First-principles data

When Re2Se4Cl5 (P1) is calculated with HSE06@PBE, the calculated band gap Eg is 1.50 eV.
When ordered Ga0.5Al0.5N (P3m1) ((0001) biaxial strain, ε = +1.5%) is calculated with GW (G0W0@PBE), the calculated band gap Eg is 3.68 eV.
We ran LDA on CuSb4AlTe8 (C2/m) (under uniaxial strain of +2% in the [010] direction) and found that its calculated band gap Eg is 0.00 eV.
When ordered Mg0.5Hg0.5S (R3m) is calculated with HSE06@PBE, the calculated band gap Eg is 1.68 eV.